r2SCAN run on Cu6Au2Ga (No. 12) finished: interband ε2 averaged over 800–2500 nm = 48
r2SCAN run on ScInAl (No. 187) finished: interband ε2 averaged over 800–2500 nm = 33